Computed values

r2SCAN gives Ca₃Pt₇Zn₂ [R3̄m, no. 166] a mean Bader charge (Ca) of 1.45 e, a mean Bader charge (Pt) of -0.75 e and a mean Bader charge (Zn) of 0.45 e. r2SCAN+U predicts that Ag2CuZnF6 [P21/c] has a nearest neighbours (Cu–F) of 1.93 Å, a nearest neighbours (Zn–F) of 1.98 Å and a nearest neighbours (Ag–F) of 2.41 Å. r2SCAN+U gives CuO₆Pd₃ [P1, no. 1] a calculated least direct gap of 0.41 eV. r2SCAN gives BaCuS₄Te₂ [I4̄2m, no. 121] a volume of 25 Å³ per atom. r2SCAN+rVV10 predicts that CdC₅ONH₅Cl₂ [C2/c, no. 15] has a mean Bader charge (N) of -1.35 e, a mean Bader charge (H) of 0.20 e, a mean Bader charge (Cd) of 1.27 e, a mean Bader charge (C) of 0.34 e, a mean Bader charge (O) of -1.25 e and a mean Bader charge (Cl) of -0.68 e. r2SCAN gives Ni₂PtRh₆ [C2/m, no. 12] a magnetisation of 0.41 T and a spin polarisation at Fermi level of -1 %. r2SCAN gives Y4Co7Sn6 [Im-3m] an electrons per atom (filled shells, Sn 5p) of 3.0 and a band centre from the Fermi level (filled shells, Sn 5p) of -2.91 eV. r2SCAN predicts that Ag₂GaIn₂ [C2/m, no. 12] (remark: elastically unstable) has an elastic constant (C44) of 10.3 GPa, an elastic constant (C55) of 16.2 GPa, an elastic constant (C66) of 4.7 GPa, an elastic constant (C15) of -0.4 GPa, an elastic constant (C25) of -2.6 GPa and an elastic constant (C35) of -20.3 GPa. r2SCAN+rVV10 gives TlF [Pbcm] an electrons per atom (filled shells, Tl 6s) of 1.7, a band centre from the valence band top (filled shells, Tl 6s) of -2.51 eV, an electrons per atom (filled shells, Tl 6p) of 0.7, a band centre from the valence band top (filled shells, Tl 6p) of -2.83 eV, an electrons per atom (filled shells, F 2p) of 5.6 and a band centre from the valence band top (filled shells, F 2p) of -2.77 eV. r2SCAN gives La2IrSn8 [P4/mmm] a permittivity at 633 nm (ε1) of -11 and a permittivity at 633 nm (ε2) of 26. r2SCAN predicts that Ge₄PtRh₃Y₂ [P4̄m2, no. 115] has a volume of 18 Å³ per atom. r2SCAN predicts that Fe₄PdTi₅ [P4/mmm, no. 123] has a states at the Fermi level of 0.66 per eV per atom. r2SCAN predicts that Co₂Fe [P4/mmm, no. 123] has a bulk modulus of 200 GPa. r2SCAN predicts that Ga₂Sc₃Zn₃ [Cmcm, no. 63] has a mean Bader charge (Sc) of 1.51 e, a mean Bader charge (Zn) of -0.84 e and a mean Bader charge (Ga) of -1.00 e. r2SCAN+rVV10 predicts that C₁₂H₇BrN₂O₂S [P1̄, no. 2] has a shear modulus of 5.8 GPa, a Young's modulus of 15.2 GPa, a Poisson ratio of 0.31, a density of 1.91 g/cm³, a hydrostatic bulk modulus of 12.8 GPa and a universal anisotropy index of 1.7. r2SCAN predicts that BaIn [Cmmm] has a reflectance (450 nm) of 51 %, a reflectance (550 nm) of 55 %, a reflectance (633 nm) of 57 % and a reflectance (650 nm) of 57 %. r2SCAN gives RbSrSiO3(OH) [P21] a mean Bader basin volume (Rb) of 23.2 Å³, a mean Bader basin volume (Sr) of 18.2 Å³, a mean Bader basin volume (H) of 1.4 Å³, a mean Bader basin volume (Si) of 3.0 Å³ and a mean Bader basin volume (O) of 17.4 Å³. r2SCAN+rVV10 gives CaSn3Se4 [Pm] an elastic constant (C44) of 12.2 GPa, an elastic constant (C55) of 11.3 GPa, an elastic constant (C66) of 47.3 GPa, an elastic constant (C15) of -1.9 GPa, an elastic constant (C25) of -2.6 GPa and an elastic constant (C35) of -7.0 GPa. r2SCAN gives HfNiP2 [P4/nmm] an absorption of a small sphere in water (400 to 700 nm) of 14 μm²/μm³ and an absorption of a small sphere in water (700 to 1350 nm) of 4.2 μm²/μm³. r2SCAN predicts that IrSbTa₆ [Pm3̄, no. 200] has a mean Bader basin volume (Ta) of 16.0 Å³, a mean Bader basin volume (Ir) of 23.5 Å³ and a mean Bader basin volume (Sb) of 22.1 Å³. r2SCAN+U predicts that Tutton's salt Cs₂Ni(SO₄)₂·6H₂O has an elastic constant (C44) of 8.9 GPa, an elastic constant (C55) of 14.6 GPa, an elastic constant (C66) of 5.5 GPa, an elastic constant (C15) of -6.3 GPa, an elastic constant (C25) of 0.8 GPa and an elastic constant (C35) of -3.5 GPa. r2SCAN+rVV10 gives Br₆GeTl₄ [P4/mnc, no. 128] a formation energy of -0.9 eV per atom. r2SCAN predicts that GaNi₅Y₁₂ [Immm, no. 71] has a field gradient Vzz (Ga) of 2.46 ×10²¹ V/m², a field gradient's asymmetry (Ga) of 0.05, a quadrupole coupling size (Ga) of 10.2 MHz and a highest NQR line (Ga) of 5.09 MHz. r2SCAN+rVV10 predicts that LaPu₂Te₆Tl₃ [C2/m, no. 12] has a mean Bader basin volume (Tl) of 32.6 Å³, a mean Bader basin volume (La) of 23.7 Å³, a mean Bader basin volume (Pu) of 23.6 Å³ and a mean Bader basin volume (Te) of 44.1 Å³.